* SrClI (space group #62): hybrid DFT (HSE06) calculated direct band gap 4.800 eV
* SnPtS4 (space group #74): HSE12 calculated direct band gap 2.279 eV